Within PET-OMat-S (machine-learned potential), tetragonal NaLi2BrI2 (space group I4/mmm, tetragonal) (at a pressure of 1 GPa) is found to have an atomic volume of 26.2 Å3/atom.
tetragonal CaMn2Si2N (space group I4/mmm, tetragonal) was studied in DFT (r2SCAN) (remark: not the ground state), where its D(E) averaged from about 0.2 eV below to about 0.2 eV above EF equals 0.516 states/eV per atom, its spin polarization P close to the Fermi level equals -42.75 % and its maximum site-projected spin moment equals 2.586 μB.
Within r2SCAN+SOC, orthorhombic Hf2AlSi2 (space group Immm, orthorhombic) ((010) in-plane biaxial strain of -1.6%) is found to have an atomic volume of 16.3 Å3/atom.
BiAg2GaS4 (space group I-4) was studied in DFT (LDA), where its computed energy gap equals 1.27 eV.